{"compound": "zirconium monocarbide (ZrC)", "space_group": "Fm-3m", "system": "In solute, chemical-potential range limited by precipitation of the pure elements or by vacancies forming spontaneously, without other compounds as competing phases", "method": "DFT-r2SCAN", "remark": "this method missed its lab check; this route is in doubt", "equilibrium activation energy of diffusion by Zr vacancies, from its most stable site (Zr-rich) [eV]": 10.31, "equilibrium activation energy of diffusion by Zr vacancies, from its most stable site (C-rich) [eV]": 8.79}